DFT results

When In<sub>6</sub>Al<sub>2</sub>O (Fm-3m) (on the lattice of Sc6Al2O) is calculated with DFT (PBEsol), the bulk modulus B is 112 GPa. We ran DFT (r2SCAN) on Fe<sub>9</sub>Ge (C2/m) (+2.4% uniaxial strain along [001], other dimensions held) and found that its density of states within about 0.2 eV of the Fermi energy is 0.416 states/eV per atom, its spin polarization around the Fermi energy is -15.71 % and its maximum local spin moment is 2.615 μB. We ran LAK on InAlBAs3 (P3m1) (33% unlike-species pairs, P3m1 ordering) and found that its density of states within about 0.4 eV of the Fermi energy is 0.042 states/eV per atom. We ran PET-MAD-S 1.6 (machine-learned potential) on Ti3Te (Pm-3n) and found that its heat of formation is -0.47 eV atom⁻¹. When VMnAl<sub>2</sub> (P4/mmm) is calculated with DFT (r2SCAN), the density of states within about 0.2 eV of the Fermi energy is 0.531 states/eV per atom, the spin polarization around the Fermi energy is -24.33 % and the maximum local spin moment is 3.163 μB. When Mn<sub>5</sub>Pt (Cmmm) (+3.38% shear strain between [001] and [100]) is calculated with LDA (VWN), the density of states within about 0.4 eV of the Fermi energy is 1.126 states/eV per atom and the maximum local spin moment is 2.206 μB. We ran PET-OMat-S (machine-learned potential) on Sn5SSe3Te (R3m) and found that its modulus of rigidity (Hill average) is 9.60 GPa, its Young's modulus (Voigt–Reuss–Hill average) is 26.23 GPa, its C<sub>11</sub> is 66.51 GPa, its C<sub>12</sub> is 22.29 GPa, its C<sub>13</sub> is 26.00 GPa and its C<sub>33</sub> is 32.13 GPa. When Ni3AgSn2Sb (Cm) (-1.5% biaxial strain in the (100) plane) is calculated with DFT (PBEsol), the density of states within about 0.2 eV of the Fermi energy is 0.468 states/eV per atom, the energy difference ΔE with respect to the unstrained lattice is 3.974 meV per atom and the average of the two in-plane principal stresses (tension taken as positive) is -2.426 GPa. When MgCuGaTe<sub>3</sub> (Cm) is calculated with hybrid DFT (HSE06), the calculated E<sub>g</sub> is 1.23 eV. When Ag<sub>5</sub>FCl<sub>4</sub> (I4/mmm) (+2.4% biaxial strain in the (001) plane, other dimensions held) is calculated with vdW-DF2, the calculated E<sub>g</sub> is 0.61 eV. We ran DFT (LDA) on AgCd<sub>2</sub>AlTe<sub>4</sub> (I-42m) and found that its volume per atom is 30.9 A^3/atom. We ran DFT (PBEsol) on AgCu<sub>2</sub>S<sub>2</sub>O<sub>10</sub> (C2/m) (-2% uniaxial strain along [010]) and found that its calculated E<sub>g</sub> is 0.00 eV. We ran PET-OMat-S (machine-learned potential) on NbMoSiC3 (P3m1) (P3m1 order with 21% unlike pairs) and found that its heat of formation is 0.23 eV atom⁻¹. When In<sub>2</sub>Al<sub>4</sub>As<sub>3</sub>P<sub>3</sub> (P3m1) (-1.5% biaxial strain in the (0001) plane) is calculated with DFT (PBEsol), the hole effective mass (harmonic mean over directions) is 0.246 m_e, the energy difference ΔE with respect to the unstrained lattice is 5.198 meV per atom and the average of the two in-plane principal stresses (tension taken as positive) is -2.409 GPa. We ran PET-OMat-S (machine-learned potential) on BaZnGa2Ge (C2) and found that its bulk modulus B is 46 GPa. When NbPt2Co (P4/mmm) is calculated with DFT (r2SCAN) (remark: without LO-TO splitting), the highest Γ-point phonon frequency is 191 cm⁻¹. When LiYBr<sub>4</sub> (P2/m) is calculated with r2SCAN+D3(BJ) (remark: doubtful), the electron effective mass m* is 0.95 m_e. When BaIrGeO6 (P312) is calculated with DFT (LDA) (remark: doubtful: it includes the strain energy of another functional's geometry), the heat of formation is -1.85 eV atom⁻¹. We ran hybrid DFT (HSE06) on Au<sub>2</sub>GaS<sub>3</sub> (Cc) and found that its density of states within about 0.4 eV of the Fermi energy is 0.188 states/eV per atom. We ran DFT (r2SCAN) on Hf<sub>4</sub>V<sub>5</sub> (I4/mmm) and found that its density is 10.09 g cm⁻³, its mean NN distance is 2.731 Å, its a-axis lattice constant is 9.832 Å, its unit-cell parameter c is 3.298 Å and its average nearest-neighbor distance at the 14-coordinate Hf site is 3.064 Å. When IrGeTe<sub>4</sub> (P2/m) is calculated with DFT (r2SCAN), the density of states within about 0.2 eV of the Fermi energy is 0.356 states/eV per atom. We ran EV93 on CuAlSnSe<sub>4</sub> (Imma) and found that its 50th-percentile optical transition energy is 4.035 eV. We ran MS-PBEl on NbSnPtS6 (P3m1) (+2.25% shear strain between [1-100] and [11-20]) and found that its density of states within about 0.2 eV of the Fermi energy is 0.254 states/eV per atom. We ran hybrid DFT (HSE06) on KZnAs (P6<sub>3</sub>/mmc) (on the lattice of RbZnAs) and found that its calculated E<sub>g</sub> is 0.80 eV.